Calculated properties

When TaRh(100) in No. 123 is calculated with DFT-PBEsol, the electron work function is 4.28 eV.
When 6R-calcium digermanide(10$\bar{1}$4) in No. 166 is calculated with r2SCAN+rVV10, the electron work function is 4.00 eV.
When RhPtBe$_{2}$(210) in No. 225 is calculated with DFT (r2SCAN), the electron work function is 4.66 eV.
When TaWB(151) in No. 63 is calculated with DFT (r2SCAN), the electron work function is 4.00 eV.